RuNiAl2 in No. 123, -0.8% (001) biaxial strain
functional: PBEsol+SOC
electronic DOS in a window of about ±0.2 eV centered on the Fermi energy: 0.356 states/eV per atom
average vF: 5.232 10⁵ m/s

Nb2W2S7Se in Pm, -3.6% uniaxial strain along [100], other dimensions held
functional: GFN1-xTB (tight binding)
remark: doubtful: this method may have relaxed the cell to another structure than the given one
electronic DOS in a window of about ±0.4 eV centered on the Fermi energy: 0.517 states/eV per atom
strain energy: 10.17 meV per atom
uniaxial stress (+ tensile, − compressive): -5.874 GPa